First-principles data

PBEsol at r2SCAN's lattice gives a S atom occupying an O lattice site paired with an Al atom occupying a Si lattice site in quartz (silica) in P3221, trigonal (C1-symmetric defect with net charge +1) (remark: the structure may be metastable in r2SCAN) a mean Al–O distance (defect Al to 2 O neighbours) of 1.697 angstrom.